First-principles data

- CaO2 (Immm), at 5 GPa: HSE06+BSE binding energy of the lowest Q = 0 exciton 2.012 eV